Simulation summary

## Sc4Co2NiIr (R-3m)
r²SCAN with spin–orbit coupling results
local orbital moment on Co for spin quantisation along the c axis: 0.042 μB
local orbital moment on Ir for spin quantisation along the c axis: 0.039 μB
orbital moment per Co atom (M ∥ a): 0.043 μB

## Ba4RhS (C2/m)
r²SCAN+rVV10 results
bare plasma frequency ω_pl: 1.51 eV
rms band velocity at the Fermi level: 2.77 ×10⁵ m/s
product of resistivity and mean free path: 64.2 ×10⁻¹⁶ Ω m²
minimum plasma energy ħω_p: 0.99 eV
plasma frequency along the direction where it is highest: 2.13 eV
resistivity × MFP along the best axis: 35.8 ×10⁻¹⁶ Ω m²